PBEsol predicts that a (001)-oriented surface of cobalt boride (CoB) in Pnma (slab thickness = 5.8 Å) has a ⟨dNN⟩ of 1.884 Å, a film thickness t from the outermost nuclear positions of 4.571 Å and a shortest interatomic distance of 1.726 Å.